Computed values

When monoclinic In₄GaAlP₆ (space group Cm, monoclinic) is calculated with r²SCAN, the mean P-site bond distance (CN = 4) is 2.493 Å.
When monoclinic FePTe (space group P2₁/c, monoclinic) is calculated with HSE, the mean P-site bond distance (CN = 4) is 2.303 Å.